DFT results

Task: estimate the DFT-PBE result for VWC (space group #31) (-0.8% uniaxial strain along [100]).
Answer: longest V–neighbour distance in the first coordination sphere 2.060 Å and ⟨ε_⊥⟩ 0.223 %

Q: What does DFT-PBEsol give for NbVO₅ (space group #62) (+3.6% biaxial strain in the (001) plane)?
A: The longest V–neighbour distance in the first coordination sphere is 1.776 Å and the relative change in the (001) interplanar spacing is -4.354 %.

Q: What does DFT-PBEsol give for Ti₃VO₈ (space group #8) (+1% biaxial strain in the (001) plane)?
A: The longest V–neighbour distance in the first coordination sphere is 2.098 Å and the relative change in the (001) interplanar spacing is -0.767 %.

Q: What does DFT-PBEsol give for TiV₂NbO₈ (space group #6) (-1% biaxial strain in the (010) plane)?
A: The longest V–neighbour distance in the first coordination sphere is 1.990 Å and the relative change in the (010) interplanar spacing is 0.603 %.

Q: What does DFT-PBE give for Zr₂VRu₃Si₃ (space group #38)?
A: The longest V–neighbour distance in the first coordination sphere is 3.036 Å.

Q: What does DFT-PBEsol give for TaVO₅ (space group #11) (+2.4% biaxial strain in the (001) plane)?
A: The longest V–neighbour distance in the first coordination sphere is 1.959 Å and the relative change in the (001) interplanar spacing is -1.932 %.

Task: estimate the DFT (LDA) result for HfTiV₂O₈ (space group #44).
Answer: longest V–neighbour distance in the first coordination sphere 1.967 Å

Task: estimate the DFT-PBEsol result for WVO₄ (space group #65) (-1% uniaxial strain along [100]).
Answer: longest V–neighbour distance in the first coordination sphere 1.944 Å and ⟨ε_⊥⟩ 0.274 %

Task: estimate the DFT-r2SCAN result for HgV₂P₄O₁₄ (space group #2) (-3% biaxial strain in the (010) plane).
Answer: longest V–neighbour distance in the first coordination sphere 2.049 Å

Task: estimate the PBE+D3(BJ) result for VSn₃S₆Se₂ (space group #10) (-0.8% biaxial strain in the (001) plane).
Answer: longest V–neighbour distance in the first coordination sphere 2.496 Å and relative change in the (001) interplanar spacing 0.946 %

Task: estimate the PBE+D3(BJ) result for W₃VS₈ (space group #25) (-0.8% uniaxial strain along [100]).
Answer: longest V–neighbour distance in the first coordination sphere 2.364 Å and ⟨ε_⊥⟩ 0.132 %

Task: estimate the DFT-PBEsol result for Ta₂Nb₂VN₅ (space group #44) (at 6 GPa).
Answer: longest V–neighbour distance in the first coordination sphere 2.170 Å and change in cell volume -1.702 %

Q: What does DFT-PBEsol give for TiVO₄ (space group #30) (-2.4% biaxial strain in the (100) plane)?
A: The longest V–neighbour distance in the first coordination sphere is 1.954 Å and the relative change in the (100) interplanar spacing is 2.110 %.

Task: estimate the DFT-PBE result for betaII-Li₃VO₄ (-0.8% uniaxial strain along [010]).
Answer: longest V–neighbour distance in the first coordination sphere 1.732 Å and ⟨ε_⊥⟩ 0.235 %

Task: estimate the DFT-r2SCAN result for MoV₃O₈ (space group #12) (+0.75% biaxial strain in the (001) plane).
Answer: longest V–neighbour distance in the first coordination sphere 1.988 Å and relative change in the (001) interplanar spacing -0.904 %

Task: estimate the DFT-PBE result for W₂TiVO₈ (space group #71) (+2.4% biaxial strain in the (001) plane) (remark: not the ground state).
Answer: longest V–neighbour distance in the first coordination sphere 2.090 Å and relative change in the (001) interplanar spacing -0.850 %